DFT results

Task: estimate the r2SCAN+rVV10 result for calcium rhodium oxide (CaRh$_2$O$_4$) (Pnma).
Answer: net magnetic moment 0.00 μB per atom

Task: estimate the r2SCAN+rVV10 result for Cs2TeO3 (P321).
Answer: net magnetic moment 0.00 μB per atom

Q: What does DFT (r2SCAN) give for rhodium tin antimonide (Rh$_4$SnSb$_{12}$) (Im$\bar{3}$)?
A: The net magnetic moment is 0.00 μB per atom.

Task: estimate the DFT (r2SCAN) result for the V-Mo compound VMo$_3$ (Fm$\bar{3}$m).
Answer: net magnetic moment 0.00 μB per atom

Q: What does hybrid DFT (HSE06) give for LuO(OH) (lutetium oxide hydroxide) (P2$_1$/m)?
A: The net magnetic moment is 0.00 μB per atom.

Task: estimate the DFT (r2SCAN) result for zinc tin oxide (Zn$_2$Sn$_3$O$_8$) (P4$_3$32).
Answer: net magnetic moment 0.00 μB per atom

Q: What does DFT (r2SCAN) give for nickel palladium silicide (NiPdSi$_2$) (P2$_1$/m)?
A: The net magnetic moment is 0.00 μB per atom.

Task: estimate the hybrid DFT (HSE06) result for strontium zirconium oxide (Sr$_6$ZrO$_8$) (Fm$\bar{3}$m).
Answer: net magnetic moment 0.00 μB per atom

Q: What does DFT (r2SCAN) give for chlormanganokalite (potassium hexachloromanganate(II)) (remark: the magnetic order is undecided)?
A: The net magnetic moment is 0.00 μB per atom.

Q: What does DFT (r2SCAN) give for TiTa5C5 (C2/m)?
A: The net magnetic moment is 0.00 μB per atom.

Task: estimate the r2SCAN+rVV10 result for the Sr-Bi compound SrBi$_2$ (Cmcm).
Answer: net magnetic moment 0.00 μB per atom

Q: What does r2SCAN+rVV10 give for TiNiGa (P-62m) (remark: the magnetic order is undecided)?
A: The net magnetic moment is 0.12 μB per atom.